First-principles data

Q: What does r²SCAN give for HgMgS2 in P3m1 (+2% uniaxial strain along [0001])?
A: The calculated E_gap is 1.2 eV.

Q: What does GGA-PBEsol give for PtPdGeSi in Pm (+1.6% uniaxial strain along [100])?
A: The N(E) within ~0.2 eV of EF is 0.274 states/eV per atom, the energy difference ΔE with respect to the unstrained lattice is 1.605 meV per atom and the σ_uniaxial (tensile > 0) is 2.172 GPa.

Task: estimate the rev-vdW-DF2 result for Pb2CuO2Cl2 in I4/mmm.
Answer: N(E) within ~0.2 eV of EF 0.146 states/eV per atom

Q: What does r²SCAN give for NbCr in Cmmm?
A: The calculated E_gap is 0.0 eV.

Task: estimate the LAK result for CsH2PO4 in P21/m.
Answer: calculated smallest valence-to-conduction band gap at the same k-point 5.869 eV

Task: estimate the GGA-PBEsol result for TiTaRuCo5 in Pmm2.
Answer: unit cell dimension a 3.604 Å, unit cell dimension b 3.614 Å, length of lattice vector c 7.213 Å, volumetric mass density 11.04 g/cm³ and mean NN distance 2.516 Å

Task: estimate the LDA result for BeMg3Hg3S7 in R3m.
Answer: V/N 22 A^3/atom

Task: estimate the rev-vdW-DF2 result for L12 TaRh3 in Pm-3m.
Answer: N(E) within ~0.2 eV of EF 0.540 states/eV per atom and average electron speed at the Fermi level 5.245 10⁵ m/s